{"formula": "model SiOCH: methylated a-SiO2, 2.8 Si-CH3 nm⁻², 1.4 OH nm⁻²", "case": "reaction Ru(tmm)(CO)3 → Ru(tmm)(CO)2* + CO (Ru(tmm)(CO)3 = tricarbonyl(trimethylenemethane)ruthenium) at a full inhibitor layer of (dimethylamino)dimethyl(3,3,3-trifluoropropyl)silane (bound by SiMe2(C2H4CF3)(NMe2) + H* → SiC5H10F3* + C2H7N; 0.7 per nm²), 1.45 nm² slab cell, gas phase at 10 Pa", "xc": "transition-state theory on ωB97M-V//r2SCAN+rVV10", "remark": "not checked against measurements; one patch of a glass that a learned potential made; the slab may have a lower form; with estimated vibrations", "Arrhenius activation energy of the reaction from the adsorbed state (250 °C) [eV]": 1.66, "log10 of the rate constant of the reaction from the adsorbed state in s⁻¹ (250 °C)": -2.9, "log10 of the reverse rate constant in s⁻¹ (250 °C)": 11.7, "Arrhenius activation energy of desorption of the gaseous product (250 °C) [eV]": 0.16, "log10 of the rate constant of desorption of the gaseous product in s⁻¹ (250 °C)": 12.5, "log10 of the reaction probability per collision (250 °C)": -15.5}